PBEsol run on α-cristobalite SiO2(101) surface with 4.9 single silanol groups per nm², band of the bend of OH bonded to Ga and Hf (mixed with the Hf-O stretch of O bonded to Ga and Hf; Hf-O stretch of OH bonded to Hf; one mode per cell) at the reacting site after the step Hf-O-H* + GaMe3 → Hf-O-GaMe2* + CH4 (earlier: HfCl4 binds at O-H and loses Cl as HCl, then H2O replaces the grafted group's Cl with OH, releasing HCl (three times)), lateral cell size 1.6 nm² (remark: not checked against measurements; the product may have lower forms) finished: IR intensity per cell from the dynamic dipole normal to the surface = 4.7 km/mol